Computed values

Aluminum on the tin site (AlSn) in monoclinic La-Pt-Sn compound LaPt3Sn in P2, No. 3 (1-in-6 replacement) was studied in DFT-PBEsol (remark: doubtful: it relaxed to a cell whose proportions differ from the given one's by over 8%), where its substitution energy equals -0.51 eV.